Simulation summary

crystal, space group, case, theory, remark, energy above its best site as an adatom on the terrace [eV]
Cu, Fm-3m, "solute W on the (111) surface, unreconstructed, with the B step (close-packed, with a triangular microfacet), on the vicinal (332) surface with terraces 11.7 Å wide, one W per 7.6 Å of step, with W as an adatom on the terrace, in an fcc hollow", PBEsol, not checked against measurements; on a coarse k-mesh, 0.08
hexagonal Ru, P63/mmc, "aluminum as a solute on the (0001) face, unreconstructed, with the A step (close-packed, with a square microfacet), on the vicinal (01-19) surface with terraces 10.5 Å wide on average, between A and B steps in turn, one Al per 8.1 Å of step, with Al as an adatom on the terrace, in an fcc hollow", PBEsol, not checked against measurements; on a coarse k-mesh, 0.15